DFT results

Crystal & System & Theory & Remark & min E_seg vs. substitutional solute in bulk Al3Sc (E_seg < 0: segregation favored) [eV] \\
\hline
Ni on the Al sublattice at the Σ5 (210)[001] symmetric tilt GB of Cu3Au-type Al3Sc & 1.12 nm² per solute atom & DFT (PBEsol) & not checked against measurements & -0.91 \\